We ran HSE06 on r2SCAN+rVV10 geometries on a free-standing (100) film of 5 cation layers cut from brookite (Pbca) TiO2 (indexed on a 9.2 × 5.4 × 5.1 Å cell, bare) (remark: not checked against measurements; these methods wrongly put other TiO2 phases below rutile) and found that its relative energy E_rel (bulk P42/mnm rutile = 0) is 311.8 meV per cation and its energy of the bulk counterpart above bulk rutile (P42/mnm) is -41.7 meV per cation.
When Yb_Ga substitutional defect at the 180° DW on (10-10) in wz-GaN (zigzag-type IDB*, defect charge state 0, defect coverage of one per 99 Å² of wall, planar wall displacement) is calculated with LDA on r2SCAN+rVV10 geometries (remark: not checked against measurements), the activation energy for the domain wall to step through the defect (easier direction) is 3.334 eV, the energy barrier for the domain wall to step through the defect in the harder direction is 3.518 eV, the overall energy barrier for the domain wall to pass the defect, easier direction is 3.582 eV, the overall barrier to wall passage through the defect, higher-barrier direction is 3.601 eV and the ΔE‡ for motion of the undefected domain wall, same area of wall is 3.459 eV.
We ran harmonic transition-state theory on r2SCAN+rVV10//rev-vdW-DF2 on CH2CH(ads) → CH2(ads) + CH(ads) on Si-terminated t-MoSi2(112) (remark: the same calculation in rev-vdW-DF2 missed its lab check on barriers; the surface itself rearranges) and found that its log10 of the forward rate coefficient in s⁻¹ at 200 °C is 5.5, its log10 of the forward rate coefficient in s⁻¹ at 300 °C is 6.6, its log10 of the forward rate coefficient in s⁻¹ at 400 °C is 7.3 and its log10(k_rev/s⁻¹) at 300 °C, per site at unit coverages is 3.2.
We ran rev-vdW-DF2 on dissociation of adsorbed CHCHCHCHC into adsorbed CHCCHCHC and an adsorbed H atom on Al-terminated γ-TiAl(110) (remark: the surface itself rearranges) and found that its length of the breaking C-H bond in the transition state is 1.46 Å, its abs(ν_imag) at the TS, rigid slab is 1043 1/cm, its total net Bader charge of the adsorbed species in the TS geometry is -4.26 e and its ΔZPE‡ (forward) is -0.16 eV.
We ran ωB97M-V//ωB97X-D3(BJ) on gaseous C6H5ClN (SMILES [NH]c1ccc(Cl)cc1) (remark: not checked against measurements) and found that its IE_ad is 7.86 eV.
When a C atom (bonded to 3 H and Si; one of 3 alike) of intact adsorbed SiMe3(OMe) on pristine RuAl (110) facet (1.00 nm⁻² coverage) is calculated with PBEsol ΔSCF on r2SCAN+rVV10 geometries (remark: not checked against measurements; at best metastable, as a reacted form is lower; the hole is probably overscreened in this small cell; a charge-transfer final state, so the main line may lie higher), the core-level C 1s binding-energy shift (relative to C bonded to 3 H and Si in gaseous SiMe3(OMe), after adding the adsorbate-free surface's work function) is 0.19 eV.
When C on an interstitial site of the asymmetric 53° grain boundary (12,-10,-2,3)/(-4,-6,10,13) of hcp Ru (ML-potential energy ranking 10 of 123 (1 = lowest energy), solute loading 0.77 atoms per nm²) is calculated with GGA-PBEsol (remark: not checked against measurements; it moved off that site as it relaxed), the energy change on moving the solute from its most stable site in bulk Ru to this site (negative if bound) is -1.64 eV.
We ran ωB97M-V/SMD//B3LYP-D4 on the second intermediate in the aqueous oxidation of the Si-Si bond of SiH2(OH)-Si(GeH3)3 (a cluster model of SiGe) by H2O2 (3 further explicit waters, etchant at 1 mol/L, multistep oxidation; at this point: adduct) and found that its Wiberg bond index of the Si–Si bond to the leaving group is 0.94, its intrinsic atomic orbital (IAO) charge on the Si center is 0.84 e and its IAO charge q(Si) of the leaving atom is -0.08 e.
We ran r2SCAN-D4//PBE0-D3(BJ) on the gas-phase reaction GaCl2(SH) → GaCl2 + SH (remark: not checked against measurements) and found that its reaction enthalpy for bond cleavage at 298 K is 326.5 kJ mol⁻¹.
We ran rev-vdW-DF2 on r2SCAN+rVV10 geometries on one HF molecule in organosilicate glass (SiCOH) with CH3/Si = 1/3 (Si30C10O55H30 model) (most stable site in a single supercell, center 2.62 Å from the nearest unperturbed host atom, shortest guest–host distance d(H–O) = 1.67 Å) (remark: not checked against measurements; the glass is a bond-switching model) and found that its E(host + dissolved gas) − E(host) − E(free gas) is -0.50 eV.
When a complex of Zr incorporated on the Si sublattice and a Si vacancy in alpha-quartz silica (P3_221) (charge -1, spin 1/2, about C1 symmetry, nucleus: Si with 4 O at 1.59 to 1.71 Å, 2.43 Å from the atom with the most spin) is calculated with PBEsol on HSE06 geometries (remark: the isotropic part lacks core polarization), the A_iso(²⁹Si) is 10.4 MHz and the b(²⁹Si) (A∥ = a + 2b) is -0.53 MHz.
When HfO2:Mg (Pca2₁, 3.12% cation-site substitution, 1.56% of O sites vacant for charge balance) (Hf31MgO63 SQS (one configuration), (111) film strained biaxially by -2%, collective polarization reversal, o-t-o path) is calculated with DFT-LDA (remark: the same calculation in r2SCAN+rVV10 missed its lab check; real films switch at far lower fields), the ideal coercive field from the steepest point of the switching energy profile, forward is 14.2 MV/cm and the intrinsic coercive field for backward switching, from the steepest slope of the energy path is 11.5 MV/cm.
We ran PBE0-D3(BJ) on the gas-phase reaction GeH3(OiPr) → GeH4 + Me2CO (remark: not checked against measurements) and found that its heat of reaction at 298 K (ΔH, negative if exothermic) is 65.7 kJ mol⁻¹ and its reaction entropy change at 298 K, 1 bar is 145 J/(mol K).
We ran r2SCAN+rVV10 with HSE06 band edges on Pt incorporated on the W sublattice in 2H-tungsten diselenide (dopant-favourable growth limit, (Δμ_Pt, Δμ_W) = (-1.33, -1.83) eV with respect to the elements) (remark: not checked against measurements) and found that its energy of formation for net charge +2 with the electron chemical potential at the VBM is 3.35 eV, its energy of formation for net charge 0 with the electron chemical potential at the VBM is 3.09 eV, its energy of formation for net charge -1 with the electron chemical potential at the VBM is 3.88 eV, its energy of formation for net charge -2 with the electron chemical potential at the VBM is 5.24 eV and its formation energy for EF in the middle of the band gap is 3.09 eV.
We ran r2SCAN-D4/SMD//B3LYP-D4 with 12 explicit outer waters on the aqueous equilibrium [LaF5(H2O)]²⁻ + F⁻ ⇌ [LaF6(H2O)]³⁻ (remark: the same calculation in ωB97M-V/SMD missed its lab check; the method's mean absolute error on like measurements is 1.9 log units) and found that its log10 of the association constant at 25 °C is -2.4.
We ran PBEsol on rescaled r2SCAN geometries on a freestanding 0.66 nm thick membrane with (111) surface orientation, made of cubic rhodium (Fm-3m) (slab of 3 atomic layers, ordered O adlayer (8 atoms/nm²) on the top surface, 300 K, transport along [1-21]) (remark: not checked against measurements; functionals differ widely on its moments) and found that its Sharvin conductance per unit width is 12.8 G₀/nm, its ballistic conductance per unit area is 1.51 ×10¹⁵ S/m², its ratio of ballistic conductance per cross-sectional area to that of the bulk is 0.651, its conductivity ratio σ/σ_bulk assuming equal, constant relaxation times is 0.370, its percentage of ballistic conductance carried by majority-spin electrons is 52 % and its fraction of the adsorbate-free film's ballistic conductance along the same lattice direction is 0.734.
When an isolated pair of neutral Ag and Te atoms (lowest electronic state found, the interaction energy over the bare nuclei's repulsion) is calculated with scalar-relativistic r2SCAN (remark: not checked against measurements), the screening function Φ(R = 0.35 Å) is 0.0908, the screening function Φ(R = 0.4 Å) is 0.0720, the screening function Φ(R = 0.45 Å) is 0.0587, the screening function Φ(R = 0.5 Å) is 0.0486, the screening function Φ(R = 0.6 Å) is 0.0332 and the screening function Φ(R = 0.7 Å) is 0.0223.
We ran r2SCAN+rVV10 on a Co atom (bonded to 4 C, and to N and Ti of the surface) of intact adsorbed CoCp(CO)2 on pristine TiN (100) facet (0.86 nm⁻² coverage) (remark: partly dissociated, with a bond stretched by over 18%) and found that its shortest Co–C bond length is 1.73 Å, its maximum Co–C bond length is 2.25 Å, its cobalt–nitrogen bond distance to the surface is 1.93 Å, its cobalt–titanium bond distance to the surface is 2.69 Å and its z − z(top heavy atom of the adsorbate-free surface) is 1.8 Å.
When the etch step (*Si)3Si• + CH3F(g) → (*Si)3SiF + CH3(g) (the dangling bond taking F from CH3F) on Si(111), with one H on each top Si atom (1.15 nm² cell) is calculated with RPBE//r2SCAN+rVV10 (remark: r2SCAN+rVV10 missed its lab check on barriers; semilocal DFT tends to lower or remove radicals' barriers), the reaction barrier measured from the adsorbed initial state is 0.67 eV, the TS energy relative to isolated reactants is 0.77 eV, the activation energy of the reverse reaction starting from the adsorbed products is 1.49 eV and the ΔE_overall (maximum of later-state minus earlier-state energy, incl. desorption) is 0.77 eV.
When an O atom (bonded to 2 Ga and 1 Zn; 2.87 Å from the defect) at an O vacancy holding one H (charge -1; as H on metal; the missing O was bonded to 1 In, 1 Ga and 2 Zn; nearest metals Ga at 2.0 Å, In at 2.1 Å, Zn at 2.3 Å, Zn at 2.4 Å and In at 3.6 Å) in amorphous InGaZnO4 is calculated with r2SCAN meta-GGA (remark: such values missed their lab check; a learned potential made the glass; it may ionize in a larger cell; metals trap two of the electrons, and in HSE06 such forms are almost never as stable as charge +1; the sign means little, as η is near 1), the oxygen-17 quadrupolar coupling C_Q is -3.86 MHz and the ηQ is 0.97.
When an isolated pair of neutral Na and V atoms (lowest electronic state found, relative to the separate atoms) is calculated with scalar-relativistic r2SCAN (remark: not checked against measurements), the interaction energy ΔE_int at 0.45 Å is 765.4 eV, the interaction energy ΔE_int at 0.5 Å is 553.5 eV and the interaction energy ΔE_int at 0.6 Å is 310.5 eV.
When gaseous W(CO)2 (name: dicarbonyltungsten) is calculated with ωB97M-V//ωB97X-D3(BJ) (remark: spin-contaminated), the tungsten 6s content of the orbital containing the added electron in the relaxed negative ion is 56 %, the tungsten 5d content of the orbital containing the added electron in the relaxed negative ion is 14 %, the carbon 2s content of the orbital containing the added electron in the relaxed negative ion is 8 %, the residual weight of the relaxed anion's extra-electron orbital after projecting out the occupied free-atom shells is 22 % and the RMS radius of the excess-electron orbital in the relaxed anion is 2.1 Å.
When Al(CH3)3 + SiH2 → Al(SiH2CH3)(CH3)2 (insertion, gas phase) is calculated with ωB97X-D3(BJ), the bond length r(Al–C) (reactant 1, reacting bond) is 1.96 Å, the Mayer bond order of the reacting Al-C bond in the first reactant is 1.05 and the atomic charge of Al in the first reactant from Hirshfeld population analysis is 0.59 e.
We ran optB88-vdW//rev-vdW-DF2 on cyclo[CH2CH2CH2CH2CH] adsorbed on Si/Ti-terminated Ti5Si3(0001) (remark: the same calculation in rev-vdW-DF2 missed its lab check; the program warned about an electronic state) and found that its ΔE_form (ref. CH4(g) and H2(g)) is 2.23 eV.